Calculated properties

r2SCAN run on Er3Cu4Ge4 in Immm finished: elastic stiffness C44 = 73.6 GPa, elastic stiffness C55 = 72.3 GPa, elastic stiffness C66 = 93.7 GPa